Computed values

Crystal & Space group & Theory & Calculated bandgap [eV] \\
\hline
Pt2GeP2S & Pca2_1, orthorhombic & HSE06 & 1.32 \\
MgAlSiP3 & Cm, monoclinic & GW (G0W0 from r2SCAN) & 1.63 \\